DFT results

indium-doped rocksalt ZnO, dopant site fraction 12.5%, compensating cation-vacancy site fraction 6.25%, fully relaxed, single Zn39In6O48 SQS by HSE06 on r²SCAN+rVV10 geometries (remark: the same calculation in r2SCAN+rVV10 missed its lab check) → energy relative to the wurtzite phase 145.3 meV per formula unit
rock salt-type AlN:Be,Ge (8.33% Be, 8.33% Ge, relative to all cations), fully relaxed, single Al40Be4Ge4N48 SQS by GGA-PBEsol (remark: the same calculation in r2SCAN+rVV10 missed its lab check) → energy relative to the wurtzite phase 296.8 meV per formula unit